the aqueous conversion of [LaCl(OH)(H2O)7]⁺ (capped square antiprismatic, singlet) to [LaCl(OH)(H2O)6]⁺ (dodecahedral, singlet), balanced by liquid water by r2SCAN-D4/SMD//B3LYP-D4 with no outer waters (remark: not checked against measurements) -> ΔG⦵ at 25 °C -5.7 kJ/mol
amorphous Si3N4 with 4.3 NH2 and 4.3 NH per nm², ethanethiol adsorbed, 1.16 nm² cell by transition-state theory on ωB97M-V//r2SCAN+rVV10 (remark: not checked against measurements; one patch of a glass that a learned potential made; the slab has a lower form) -> Arrhenius activation energy for molecular desorption (250 °C) 0.54 eV, log10 of the rate constant for non-dissociative desorption in s⁻¹ at 150 °C 10.0, log10 of the rate constant for non-dissociative desorption in s⁻¹ at 250 °C 11.3, log10 of the rate constant for non-dissociative desorption in s⁻¹ at 350 °C 12.1, log10 of the rate constant for non-dissociative desorption in s⁻¹ at 450 °C 12.7
hydroxylated α-Al2O3(0001), with 15.3 bridging OH per nm², band of the O-H stretch of hydrogen-bonded OH bonded to two Al (one mode per cell) at the reacting site after the step O-HfCl3* + H2O → O-HfCl2(OH)* + HCl (earlier: HfCl4 binds at O-H and loses Cl as HCl), 1.4 nm² cell by rev-vdW-DF2 (remark: such values missed their lab check in r2SCAN+rVV10; the product may have lower forms) -> ν̃_harm 3536 cm-1
the gas-phase dissociative ionization e⁻ + GeMe2(OMe)2 → GeMe(OMe)2 + CH3⁺ + 2 e⁻ by PBE0-D3(BJ)//ωB97X-D3(BJ) (remark: not checked against measurements) -> thermochemical threshold at 0 K 13.33 eV
diamond cubic Si, pair made of N on a lattice site and Bi on a lattice site, charge 0, atom: N with 3 Si at 1.84 Å, part of the defect by PBEsol ΔSCF on r2SCAN geometries (remark: such values missed their lab check; one k-point can split like atoms by about 0.3 eV) -> ΔE_B(N 1s) relative to N_Si (q = -1) 0.37 eV
Ni3Si (Pm-3m), Si monovacancy by DFT-PBEsol (remark: the same calculation in r2SCAN missed its lab check on diffusion in compounds; uses lower magnetic states in which it wasn't relaxed) -> E_f,eff (300 °C, stoichiometric composition) 2.29 eV
amorphous Ga-Zn-O with Ga:Zn = 5:1, O atom (neighbours Ga at 1.86 Å (which has 5 O), Ga at 1.89 Å (3 O), Zn at 1.90 Å (4 O); 3.34 Å from the defect) at an O vacancy holding one H (charge 0; as H on metal; the missing O was bonded to 3 Ga; nearest metals Ga at 1.7 Å, Ga at 2.2 Å, Ga at 2.4 Å, Ga at 3.1 Å and Zn at 3.5 Å) by HSE06 on r2SCAN geometries (remark: not checked against measurements; a learned potential made the glass; this form is never the stable one in HSE06) -> Fermi contact coupling A_iso of ¹⁷O -72.0 MHz, ¹⁷O hyperfine principal value (smallest in magnitude) -57.0 MHz, principal value of A(¹⁷O) with the second-largest magnitude -57.0 MHz, largest-magnitude principal component of the oxygen-17 hyperfine interaction -103 MHz
gas-phase dissociative electron attachment e⁻ + i-C3F7CN → i-C3F7 + CN⁻, parent molecule: heptafluoroisobutyronitrile by B2GP-PLYP-D3(BJ)//ωB97X-D3(BJ) (remark: not checked against measurements) -> thermochemical threshold at 0 K 0.79 eV
monoclinic HfO2 (P21/c), substitutional W impurity at the Hf site, net spin 1 μB at charge +1 and 2 μB at charge 0 by DFT (r2SCAN) (remark: the host also self-traps holes; such values missed their lab check) -> 0 K emission peak width (FWHM) for capture of a VBM hole by the 0 charge state 0.51 eV
wurtzite AlN, Ni in an interstitial position, charge +2, 2 unpaired electrons by DFT-PBEsol -> Ni–N interatomic distance (3 closest N neighbours) 2.04 angstrom, Ni–N stretching force constant for the 3 nearest N neighbors 5.6 eV/Å², Ni–Al interatomic distance (3 closest Al neighbours) 2.22 angstrom, Ni–Al stretching force constant for the 3 nearest Al neighbors 9.8 eV/Å², d(Ni–N) for the 4th–6th nearest N atoms 2.27 angstrom, radial spring constant between nickel and the 4th to 6th closest nitrogen atoms 0.2 eV/Å²
hexagonal La2O3 (P-3m1), substitutional Sc impurity at the La site, in its lowest form at each charge by hybrid DFT (HSE06) (remark: the supercell may bias an open shell's anisotropy; unreliable, as a carrier is only weakly bound; not checked against measurements) -> strain derivative of the defect formation energy, dE_f/dε, for biaxial tension in the (001) plane, q = -1, E_F at the VBM 51 meV/%, strain sensitivity of the defect formation energy under [100] uniaxial tensile stress, signed minimum over orientations (q = -1, Fermi level at VBM) -5 meV/%, formation energy change per unit tensile strain under [100] uniaxial stress, highest value over orientations, q = -1, E_F at the valence band maximum 15 meV/%
(111)-oriented CoSi2 with a bare surface ending in the atomic planes Si, Co, Si, Ti atom (bonded to 4 N, and to Co of the surface) of intact adsorbed Ti(NMe2)4, coverage 0.91 per nm² by r2SCAN+rVV10 -> min. Ti-N bond distance 1.97 angstrom, largest bonded Ti–N distance 2.21 angstrom, r(Ti_ads–Co_surf) 3.24 angstrom, z coordinate relative to the highest non-hydrogen atom of the slab without adsorbate 1.8 angstrom
gaseous AlCl2Br⁺, doublet, cation of: bromodichloroaluminium by ωB97X-D3(BJ) -> Al Hirshfeld charge 0.68 e, least positive chlorine partial atomic charge (Hirshfeld) -0.04 e, maximum Hirshfeld atomic charge q_max(Cl) 0.05 e, Br Hirshfeld charge 0.30 e, Hirshfeld spin density on Al 0.01, lowest Hirshfeld spin population among the chlorine atoms 0.00
amorphous InGaZnO4 quenched at 270 K/ps, In atom (bonded to 5 O; to 6 O without the defect; 2.55 Å from the defect) at an O vacancy (charge +2; the missing O was bonded to 2 In and 1 Ga; nearest metals In at 2.6 Å, In at 2.6 Å, Zn at 2.8 Å, In at 2.9 Å and Ga at 3.1 Å) by DFT (r2SCAN) (remark: such values missed their lab check, which had only other elements; a learned potential made the glass) -> ¹¹⁵In NQCC (C_Q) 274 MHz, asymmetry parameter of the nuclear quadrupole interaction 0.85
Mo in place of one Ni atom 4.0 Å below the Ni/Si-terminated NiSi(111) surface, axes b < a < c by RPBE on rescaled rev-vdW-DF2 geometries (remark: the same calculation in rev-vdW-DF2 missed its lab check on pure metals) -> substitution energy ΔE_sub (Mo source: solid Mo, Ni sink: bulk ferromagnetic Ni) 1.29 eV
gas-phase reaction Si(CH3)3(NHSi(CH3)3) + Si(OH)(NH2)3 → Si(CH3)3(OSi(NH2)3) + Si(CH3)3(NH2), second reactant: a molecular model of a silanol on nitride; surface modeled: silicon nitride by transition-state theory with Eckart tunneling on ωB97M-V//ωB97X-D3(BJ) (remark: not checked against measurements) -> log10 k at 100 °C (high-pressure limit, k in cm³ molecule⁻¹ s⁻¹) -29.6, log10 k at 200 °C (high-pressure limit, k in cm³ molecule⁻¹ s⁻¹) -27.1, log10 k at 300 °C (high-pressure limit, k in cm³ molecule⁻¹ s⁻¹) -25.4, log10 k at 400 °C (high-pressure limit, k in cm³ molecule⁻¹ s⁻¹) -24.2
cation–anion codoped Pca2₁ HfO2 (La on 3.12% of cation sites, F on 1.56% of anion sites), stress-free, one quasi-random Hf31LaO63F cell, uniform polarization reversal through the tetragonal structure by r2SCAN+rVV10 (remark: the tetragonal structure is distorted) -> mean displacement of the anion sublattice relative to the cation sublattice 0.570 angstrom, mean effective charge of an anion over its switching displacement -1.92 e
orthorhombic Cu2GeSe3 (Imm2), r2SCAN structure, axes a < c < b by r2SCAN + Boltzmann transport with a constant mean free path (remark: this method missed its lab check; it has a gap, or nearly one, in some functional, so may be no metal; so anisotropic that a polycrystal's value can lie far from the mean) -> n_H(295 K) from the magnitude of the mean Hall coefficient 0.148 ×10²² cm⁻³, Hall mobility at 295 K normalized to a 1 nm mean free path 3.57 cm² V⁻¹ s⁻¹
the gas-phase reaction WCl6 → WCl5 + Cl by a collision-limit estimate on ωB97M(2)//PBE0-D3(BJ) with Lindemann falloff (remark: not checked against measurements; spin-orbit coupling is treated only roughly) -> log10(k_max / s⁻¹) at 300 °C in 100 Pa N2, with k_max an upper bound on the rate constant -1.1
gaseous SF4, name: sulfur tetrafluoride by ωB97X-D3(BJ) -> zero-point vibrational energy (ZPVE) 0.324 eV, lowest vibrational frequency in the harmonic approximation 226 cm-1, max. harmonic vib. freq. 910 cm-1
the gas-phase dissociative ionization e⁻ + BFI → BI⁺ + F + 2 e⁻ by CCSD(T)//ωB97X-D3(BJ) (remark: not checked against measurements) -> thermochemical threshold at 0 K 14.76 eV
amorphous Ga-Zn-O with Ga:Zn = 1:1, Ga atom (bonded to 4 O; 2.42 Å from the defect) at interstitial H (charge -1; as a hydroxyl; nearest metals Ga at 2.2 Å, Ga at 2.4 Å, Zn at 2.4 Å, Zn at 2.6 Å and Zn at 2.7 Å) by LAK on r2SCAN geometries (remark: such values missed their lab check; a learned potential made the glass; metals trap two of the electrons, and in HSE06 such forms are almost never as stable as charge +1; includes a lasting rearrangement of the glass) -> ⁷¹Ga C_Q 18.4 MHz
SrGa2 (P6/mmm), r2SCAN structure by PBEsol + Boltzmann transport with a constant mean free path (remark: the same calculation in r2SCAN missed its lab check; the mean Hall coefficient's sign depends on the scattering that is assumed; so anisotropic that a polycrystal's value can lie far from the mean) -> ordinary low-field Hall coefficient R_H for B ∥ a at 295 K (negative for electrons) -4.29 ×10⁻¹⁰ m³/C, R_H (ordinary, B → 0, B ∥ c, T = 295 K, negative if electron-like) 9.72 ×10⁻¹⁰ m³/C, orientationally averaged weak-field ordinary Hall coefficient at 295 K 0.382 ×10⁻¹⁰ m³/C
gaseous PI2 by ωB97M-V//PBE0-D3(BJ) -> ground-state spin multiplicity 2